Simulation summary

Formula  Symmetry  Case  Theory  Remark  Result  measured
Na5Cl4Br  R-3m  -0.75% biaxial strain in the (0001) plane  PBEsol0  -  theoretical band gap 6.1 eV  -
Cd<sub>2</sub>Sn<sub>2</sub>Se<sub>3</sub>Te  No. 47  (001)-plane biaxial strain: +1.5%  PBE  -  lattice constant a 4.312 Å; lattice constant b 6.024 Å; lattice constant c 8.437 Å; density 6.265 g/cm³; mean distance to the nearest neighbour 2.964 Å; shortest distance from Sn to its first shell of neighbours 2.931 Å  -
TiRuP (titanium ruthenium phosphide)  No. 189  P = 2 GPa  PW91  -  volume 14 Å³ per atom  -
GeSb2Te4  I-4m2  -  LDA  -  formation energy 0.0 eV per atom  GeSb2Te4 (layered tetradymite-like, R-3m): formation enthalpy -79.14 kJ/mol (298 K, silver-saturated, extrapolated from 455-505 K, EMF of galvanic cells)
intermetallic TiW  No. 166  -  PBEsol  -  formation energy 0.3 eV per atom  -
RbKPtI<sub>6</sub> (rubidium potassium platinum iodide)  No. 216  +1.5% uniaxial strain parallel to [111]  PBEsol  -  volume 38 Å³ per atom  -
ordered Ta<sub>0.5</sub>Nb<sub>0.5</sub>P<sub>2</sub>  No. 8  -  AM05  -  volume 16 Å³ per atom  -
TiNbSi<sub>4</sub> (titanium niobium silicide)  No. 38  -  SevenNet-0 (machine-learned potential)  -  lowest optical phonon at the zone centre (negative if imaginary) 91.83 cm⁻¹  -
intermetallic Co<sub>3</sub>Pt<sub>2</sub>Cu<sub>3</sub>  No. 115  uniaxial strain ∥ [001]: +2.25%, transverse dimensions constant  PBEsol  -  magnetic moment 0.8 μB per atom  -
PdPtAsI  -  sheet  SCAN  -  density of states within about 0.2 eV of the Fermi level 0.352 states/eV per atom  -
WOS  No. 65  -  PBEsol  -  formation energy -1.1 eV per atom  -
Ga<sub>3</sub>As<sub>2</sub>Bi  No. 119  -  LDA  without LO-TO splitting  highest zone-center phonon 248 cm⁻¹  -